Compound; Symmetry; Method; Result
RhCu2Zn3; Cmmm; r2SCAN; "shortest Cu–Zn distance 2.53 Å; shortest Rh–Zn distance 2.54 Å"
ZnNi4O5; C2/m; r²SCAN+U; "shortest Ni–O distance 2.09 Å; shortest Zn–O distance 2.11 Å"
Cu4Au11Zn9; Cmmm; r2SCAN; "shortest Cu–Zn distance 2.51 Å; shortest Au–Zn distance 2.65 Å; shortest Cu–Au distance 2.65 Å"
KAgHF6; P1; r2SCAN; "shortest H–F distance 1.04 Å; shortest Ag–F distance 1.90 Å; shortest K–F distance 2.70 Å"